Simulation summary

| Formula | Symmetry | Case | Theory | Remark | Result |
|---|---|---|---|---|---|
| magnesium interstitial in amorphous NbN | - | largest-void insertion with ionic relaxation, mean of the per-site values | PBEsol on r2SCAN geometries | not checked against measurements; a learned potential made the glass; an estimate, as the glass settled further at some sites; the glass settled further at some sites | incorporation energy with respect to bulk Mg 0.07 eV |
| a-Ta₂O₅ with 4.7 OH/nm² | - | etch step *Ta + *OH + HCl(g) → *Ta-Cl + H2O(g) (HCl turning OH into H2O), 1.27 nm² surface cell | r2SCAN+rVV10 | one patch of a glass that a learned potential made; the saddle covers only a later part of the step; the surface is metastable, as it has a lower form | net Bader charge on the reacting O atom at the saddle point -1.22 e; net Bader charge on the reacting Cl atom at the saddle point -0.72 e; net Bader charge on the reacting H atom at the saddle point 0.62 e |
| gaseous AlCl2(Me-amd) | - | name: dichloro(N,N'-dimethylacetamidinato)aluminium | CCSD(T)//ωB97X-D3(BJ) | not checked against measurements | ionisation energy (vertical) 8.76 eV; adiabatic ionization potential 8.39 eV |
| the reaction SiH3CH3* → SiH2CH3* + H* on Si-terminated tetragonal MoSi2(112) precovered with 6.5 Br per nm² | - | 1.24 nm² cell | harmonic transition-state theory on RPBE//rev-vdW-DF2 | the surface itself rearranges; the layer has a lower arrangement that the search missed; the layer rearranges into a higher form than its reference, and a lower one may exist; the reactant is unbound in this method, so this means little | log10 of the forward rate constant in s⁻¹ at 200 °C -8.7; log10 of the forward rate constant in s⁻¹ at 300 °C -5.3; log10 of the forward rate constant in s⁻¹ at 400 °C -2.8 |
| pristine (110) facet of Nb | - | ordered monolayer of the thiol C8H18S (R-SH → RS* + ½ H2, R = octyl) | optB88-vdW on rev-vdW-DF2 geometries | not checked against measurements; a small difference, which magnifies errors | differential reaction energy per molecule from 3.72 to 4.34 molecules/nm² (negative = favorable) -3.7 eV; differential reaction energy per molecule from 4.34 to 5.21 molecules/nm² (negative = favorable) -2.4 eV |
| pristine rhodium (111) substrate | - | surface Rh atom (bonded to 9 Rh, and to F of the adsorbate; level with the adsorbate-free surface's top heavy atom; one of 6 alike) beside the adsorbed product of the step WF5* → WF4* + F* (earlier: WF6 dissociates at its bond to F), θ = 1.01 nm⁻² | RPBE ΔSCF on r2SCAN+rVV10 geometries | its lab check passed, but had no case like this; the product may have lower forms | BE(Rh 3d5/2) relative to the Fermi edge with single-line experimental calibration 306.85 eV; Rh 3d5/2 BE shift from the substrate signal -0.37 eV |
| platinum | Fm-3m | interstitial H at the 60° dislocation with Burgers vector b = 1/2⟨110⟩, Burgers vector b = 1/2⟨110⟩, ξ = ⟨110⟩, glide on (111), linear defect density of 1 per 8.3 Å | GGA-PBEsol | - | nearest-neighbor distance of H in the bulk 1.84 Å; Löwdin atomic charge on H (bulk) -0.10 e |
| hydroxylated (0001) slab of hexagonal La₂O₃ (OH coverage: 10.0 nm⁻²) | - | C atom (in C2H5Al; bonded to 3 H and C) of the adsorbed product of the step O-H* + O-AlEt2* → (O)2AlEt* + C2H6 (earlier: AlEt3 monomer binds at O-H and loses Et as C2H6), θ = 0.83 nm⁻² | PBEsol ΔSCF on r2SCAN+rVV10 geometries | not checked against measurements; one of several forms of this termination; the surface is metastable, as it has a lower form; the product may have lower forms; a little less sure, as it converged slowly | C 1s XPS chemical shift vs. C bonded to 3 H and one C in gaseous triethylaluminium -1.77 eV |
| zinc-blende gallium antimonide | F-43m | point defect Coᵢ | r2SCAN+rVV10 | - | closest cobalt–gallium distance, charge state +1 2.61 Å; closest cobalt–gallium distance, charge state 0 2.41 Å |
| HZO | Pc | (W(Hf) + V(O)) complex, polar orthorhombic phase, Hf and Zr in alternate (001) planes, charge +3, spin 1/2, on the O site with 2 Hf and 2 Zr at a mean 2.19 Å, about C1 symmetry, nucleus: W with 6 O at 1.81 to 2.13 Å, part of the defect and with the most spin | r2SCAN on HSE06 geometries | transition-metal guests' couplings missed their lab check; the orbital term is left out, and may be large; the isotropic part lacks core polarization; in a test radical the isotropic part was over 25% off the all-electron value | anisotropic ¹⁸³W hyperfine coupling constant b (A∥ = a + 2b) -30.1 MHz |
| rock salt Al0.75Sc0.25N with Ca on 2.08% of the cation sites and Si on 2.08% of the cation sites | - | stress-free, one quasi-random Al34Sc12SiCaN48 cell | HSE06 on r2SCAN+rVV10 geometries | this method missed its lab check | calculated E_g (counting any defect levels) 2.79 eV |
| α-cristobalite SiO₂(101) bearing 4.9 single silanol groups per nm² | - | one impact of a neutral 50 eV Ar atom, incident along the normal, aimed at a point 0.1 Å from the highest Si atom, on a line that passes 0.87 Å from O at the top and 1.68 Å from H 0.1 Å above the top, slab at 0 K | r2SCAN molecular dynamics | not checked against measurements; a longer run might end differently; one trajectory, not a mean | post-relaxation number of broken bonds between the remaining slab atoms 3; number of new bonds in the slab between the atoms that remain, after relaxing 4 |
| Si(100)-(2×1), with one H on each dimer atom | - | band of the Si-H stretch of SiH bonded to three Si (the lower in wavenumber of 2 such; one mode per cell) at the reacting site after the step Si-H* + Mo(NtBu)2(NMe2)2 → Si-Mo(NtBu)2(NMe2)* + HNMe2, 1.2 nm² cell | GGA-PBEsol | not checked against measurements; the product may have lower forms | out-of-plane IR intensity per cell 12 km/mol |
| gaseous Eu(C4H14NSi2)3(thf)2 (C4H14NSi2 has SMILES C[SiH](C)[N-][SiH](C)C) | - | from the crystal with space group P21/c, 4 formula units per primitive cell | rev-vdW-DF2 | - | dipole moment 1.41 D; d_avg(Eu–N) 2.310 Å; d_avg(Eu–O) 2.443 Å |
| ferroelectric orthorhombic hafnium oxide | - | (Si(Hf) + V(O)) complex, charge +1, spin 1/2, on the O site with 4 Hf at a mean 2.18 Å, about C1 symmetry, nucleus: Hf with 6 O at 2.02 to 2.26 Å, with the most spin | PBEsol on HSE06 geometries | hardly checked against measurements for such a metal; the electron may be partly the host's own; the orbital term is left out, and may be large; the isotropic part lacks core polarization | Hf-177 isotropic HFCC 153 MHz; ¹⁷⁷Hf anisotropic hyperfine parameter b (A∥ = a + 2b) 12.0 MHz |
| barium fluoride | Fm-3m | fluorite, sheared on the (001) plane in the [110] direction, all other stresses relaxed to zero | r²SCAN | - | τ_true at shear strain γ = 21% 4.61 GPa |